Computed values

Calculations on ordered Ba₀.₅Sr₀.₅Ga₂O₄ (space group #162) with PBEsol (remark: doubtful) yield a harmonic mean of the directional hole effective masses of 2.934 m₀.
With PBEsol, we obtain for the cadmium aluminum bismuth selenide CdAlBiSe (space group #160) (remark: without LO-TO splitting) a top zone-centre optical mode of 331 cm-1.
With SevenNet-0 (machine-learned potential), we obtain for GeNiPdSi (space group #26) (remark: doubtful: it relaxed to a cell whose proportions differ from the given one's by over 8%; without LO-TO splitting) a top zone-centre optical mode of 341 cm-1.
With r2SCAN, we obtain for ordered Zr₀.₅Ti₁.₅ZnN (space group #6) an atomic volume of 13.7 Å^3/atom.
With SevenNet-0 (machine-learned potential), we obtain for the strontium ruthenium phosphide SrRu₂P₂ (space group #139) an atomic volume of 18.7 Å^3/atom.
With r2SCAN, we obtain for Cu2GeS2Se (space group Imm2) (+1% biaxial strain in the (001) plane) a lowest optical phonon frequency at Γ (imaginary shown as negative) of 67.99 cm-1.
Calculations on Mn3Pb (space group P63/mmc) with SevenNet-0 (machine-learned potential) yield a Hill-averaged shear modulus GH of 37.39 GPa, a polycrystalline Young's modulus (Hill) of 94.31 GPa, an elastic stiffness constant C11 of 129.5 GPa, an elastic stiffness constant C12 of 58.20 GPa, an elastic stiffness constant C13 of 18.12 GPa and an elastic stiffness constant C33 of 145.5 GPa.
Calculations on ZrHf2S2Se4 (space group P3m1) (on the lattice of ZrPt2S2Se4) with M06-SX yield a calculated energy gap of 0.81 eV.
With r2SCAN, we obtain for the gallium aluminum bismuth antimonide GaAlBiSb (space group #9) (remark: without LO-TO splitting) a top zone-centre optical mode of 309 cm-1.
Calculations on Ti4RhAg (space group P4/mmm) with r2SCAN yield a phonon-limited in-plane resistivity ρab at 300 K of 20.85 μΩ·cm, a phonon-limited electrical resistivity ρc at 300 K of 39.46 μΩ·cm, a dimensionless electron–phonon coupling λel-ph of 0.250 and an electronic mean free path at T = 300 K of 7.344 nm.
Calculations on the barium palladium zinc arsenide BaPdZnAs₂ (space group #119) with HSE06 yield a density of electronic states g(E) within roughly 0.2 eV on either side of the Fermi level of 0.436 states/eV per atom.
Calculations on B₂NP (space group #115) with GFN1-xTB (tight binding) yield an elastic stiffness constant C13 of 135.2 GPa, an elastic stiffness constant C33 of 456.6 GPa, an elastic stiffness constant C44 of 220.5 GPa, a Poisson's ratio (Voigt–Reuss–Hill average) of 0.181, a theoretical Vickers hardness (Hv, empirical model) of 28.81 GPa and a longitudinal sound velocity vl (polycrystalline) of 12.53 km/s.
With r²SCAN+rVV10, we obtain for the titanium ruthenium silicide TiRu₅Si₄ (space group #123) a calculated energy gap of 0.00 eV.
Calculations on ordered Sn₀.₅Ge₁.₅C (space group #156) (+1.6% isotropic strain within the (0001) plane) with PBEsol yield a lowest optical phonon frequency at Γ (imaginary shown as negative) of 66.74 cm-1.
Calculations on CuAu₂Zn intermetallic (space group #123) with PBEsol yield an elastic stiffness constant C33 of 163.9 GPa, an elastic stiffness constant C44 of 63.89 GPa, a direction-averaged Drude plasma frequency of 8.182 eV, a basal-plane Drude plasma energy ħω_p of 8.417 eV, a ħω_p,c of 7.691 eV and a directionally averaged resistivity–mean free path product of 8.332 10⁻¹⁶ Ω m².
Calculations on Al₆AsNP₄ (space group #156) with PBEsol yield a lowest optical phonon frequency at Γ (imaginary shown as negative) of 54.32 cm-1.
Calculations on HgPb₅Se₄Te₂ (space group #187) with PBEsol (remark: without LO-TO splitting) yield a top zone-centre optical mode of 159 cm-1.
Calculations on AgAl₇ intermetallic (space group #123) with r2SCAN yield a unit-cell edge length a of 4.006 Å, a c-axis lattice parameter of 8.032 Å, a density of 3.822 g cm⁻³ and a mean distance to the closest neighbouring atom of 2.832 Å.
Calculations on the zirconium niobium carbide ZrNb₃C₄ (space group #221) with LDA yield a density of electronic states g(E) within roughly 0.2 eV on either side of the Fermi level of 0.322 states/eV per atom.
With PET-OMat-S (machine-learned potential), we obtain for IrPt₂Fe intermetallic (space group #47) (remark: not the ground state; without LO-TO splitting) a top zone-centre optical mode of 201 cm-1.
Calculations on the ruthenium zirconium germanide Ru₂ZrGe (space group #123) with PBEsol (remark: doubtful: the cell and its end members may not have kept one structure) yield an E_mix (ref. RuGe and RuZr, both Pm3̄m) of -99.18 meV atom⁻¹.
With LDA, we obtain for ordered Cs₁.₅Rb₀.₅NaAs (space group #156) an average electron effective mass of 0.15 m₀.
Calculations on B2 CoFe with r2SCAN yield a net spin moment of 2.41 μB/atom. In the lab, it shows a saturation moment per atom of 2.4 μB (nearly complete atomic order).
Calculations on HfPd₅ intermetallic (space group #65) (lattice parameters set to VPd₅ values) with SevenNet-l3i5 (machine-learned potential) (remark: without LO-TO splitting) yield a top zone-centre optical mode of 219 cm-1.